DFT results

[Stillinger-Weber (force field)] ZnCd3Se4 in P-43m: alloy formation enthalpy from the F4̄3m parent compounds ZnSe and CdSe = 11.02 meV per atom